Q: What does r2SCAN+SOC give for the (0 0 1) surface plane of Hf2Zr3N5 (#139) (11.3 Å thick) (remark: doubtful)?
A: The work function is 2.24 eV.

Q: What does DFT (PBEsol) give for the (10-10) surface plane of CaPtSn (#189) (19.1 Å thick)?
A: The density of states within about 0.2 eV of the Fermi level is 0.476 states/eV per atom.

Q: What does HSE06 hybrid DFT give for a 2D form of Hf3PtS8?
A: The ionization potential is 6.84 eV.

Q: What does SevenNet-l3i5 (machine-learned potential) give for Zr substituting for Hf (next to 2 C and 4 N) in Hf3CN2 (P4/mmm) (1 in 24)?
A: The substitution energy is 0.18 eV.